r2SCAN gives NbRuPtZn [I-4m2] a formation enthalpy of -0.5 eV/atom.

r2SCAN+rVV10 shifted to the HSE06 gap gives RbYNiS3 [P2_1/m, no. 11] a long-wavelength index of refraction of 2.38, an electronic contribution to the dielectric constant of 5.67, a refractive index at 589 nm of 2.87, a Δn (long-wavelength limit) of 0.703, a birefringence (λ = 589 nm) of 1.667 and a photon energy at which the direct absorption coefficient reaches 1 μm⁻¹ of 1.98 eV.